DFT results

| formula | space group | case | functional | remark | result |
|---|---|---|---|---|---|
| orthorhombic Sn2Ge3Si3 | Cmm2 | - | DFT (PBEsol) | - | electronic density of states near the Fermi level (within about 0.2 eV) 0.030 states/eV per atom; VRH shear modulus G 42.17 GPa; modulus of elasticity (Hill average) 104.5 GPa; polycrystalline Poisson's ratio ν (Hill average) 0.240; Vickers hardness (empirical model) 6.368 GPa; polycrystalline P-wave velocity 5.175 km s⁻¹ |
| rhombohedral Nb5Mn2 | R-3m | - | AM05 | - | electronic density of states near the Fermi level (within about 0.2 eV) 0.820 states/eV per atom |
| MgTiCu4 | Cmmm | on the lattice of MgTiAu4 | DFT (PBEsol) | - | electronic density of states near the Fermi level (within about 0.2 eV) 0.569 states/eV per atom |
| rhombohedral GaMnF6 | R-3 | - | DFT (PBEsol) | - | electronic density of states near the Fermi level (within about 0.2 eV) 0.383 states/eV per atom; spin polarization near EF 100 %; maximum local spin moment 3.407 Bohr magnetons |
| Ag5Sn | C2 | -3% biaxial strain in the (100) plane, other dimensions held | HSE06 hybrid DFT | doubtful: this method may have relaxed the cell to another structure than the given one | electronic density of states near the Fermi level (within about 0.2 eV) 0.211 states/eV per atom; ΔE vs. the undeformed cell 21.33 meV per atom; average in-plane stress (σxx + σyy)/2 (tensile > 0) -6.807 GPa |
| tetragonal Au2LaSi2 | I4/mmm | - | HSE06 hybrid DFT | - | electronic density of states near the Fermi level (within about 0.2 eV) 0.218 states/eV per atom |
| cubic PdMoTi2 | Fm-3m | - | DFT (PBEsol) | - | electronic density of states near the Fermi level (within about 0.2 eV) 0.452 states/eV per atom; mean carrier speed at the Fermi energy 3.721 10⁵ m/s; unscreened plasma energy averaged over polarisation directions 3.737 eV; product of resistivity and electron mean free path, averaged over directions 15.34 10⁻¹⁶ Ω m² |
| alpha-Ti | P6_3/mmc | under uniaxial strain of +2% in the [0001] direction | HISS | - | electronic density of states near the Fermi level (within about 0.2 eV) 0.533 states/eV per atom; mean carrier speed at the Fermi energy 4.432 10⁵ m/s |
| monoclinic AuAsSe | Cm | - | r2SCAN+D3(BJ) | - | electronic density of states near the Fermi level (within about 0.2 eV) 0.294 states/eV per atom |
| monoclinic NbSb4 | C2/c | - | r2SCAN meta-GGA | - | electronic density of states near the Fermi level (within about 0.2 eV) 0.473 states/eV per atom |
| 2H-NbS2 | - | - | DFT-LDA | - | electronic density of states near the Fermi level (within about 0.2 eV) 0.855 states/eV per atom |
| hexagonal SnCuBa | P-6m2 | at the lattice parameters of BaAuSn | DFT-LDA | - | electronic density of states near the Fermi level (within about 0.2 eV) 0.489 states/eV per atom; mean carrier speed at the Fermi energy 4.453 10⁵ m/s |
| tetragonal VTiSi | P4/nmm | - | r2SCAN+rVV10 | - | electronic density of states near the Fermi level (within about 0.2 eV) 0.510 states/eV per atom |
| CuAg3Zn4 | P4/mmm | - | HSE06 hybrid DFT | - | electronic density of states near the Fermi level (within about 0.2 eV) 0.216 states/eV per atom |
| hexagonal PtY | P6_3/mmc | - | HSE06 hybrid DFT | - | electronic density of states near the Fermi level (within about 0.2 eV) 0.338 states/eV per atom; mean carrier speed at the Fermi energy 7.418 10⁵ m/s |
| rhombohedral AlPt3Hf2 | R-3m | - | AM05 | - | electronic density of states near the Fermi level (within about 0.2 eV) 0.884 states/eV per atom |